[r²SCAN+rVV10] RbTl3Br4 (#221): total magnetic moment per atom = 0.00 Bohr magnetons per atom
[r²SCAN] Na2SrZnSb2 (#26): total magnetic moment per atom = 0.00 Bohr magnetons per atom
[rev-vdW-DF2] Mg2Ga2Se4S (#164): total magnetic moment per atom = 0.00 Bohr magnetons per atom
[r²SCAN] Ba9Nb2O8(PO4)4 (#164): total magnetic moment per atom = 0.00 Bohr magnetons per atom
[HSE] Pb3Hf2O7 (#42): total magnetic moment per atom = 0.00 Bohr magnetons per atom
[r²SCAN+U] InAlMoO6 (P321): total magnetic moment per atom = 0.00 Bohr magnetons per atom
[r²SCAN] Sr3Ga2Ge4O14 (#150): total magnetic moment per atom = 0.00 Bohr magnetons per atom
[r²SCAN] TlCuTa2Se4 (R3m): total magnetic moment per atom = 0.00 Bohr magnetons per atom
[r²SCAN+rVV10] HgICl (#24): total magnetic moment per atom = 0.00 Bohr magnetons per atom
[r²SCAN+rVV10] NaBeP (#129): total magnetic moment per atom = 0.00 Bohr magnetons per atom
[LDA] Li6Cu8Cd15 (#166): total magnetic moment per atom = 0.00 Bohr magnetons per atom
[r²SCAN+rVV10] KAlO2 (#92): total magnetic moment per atom = 0.00 Bohr magnetons per atom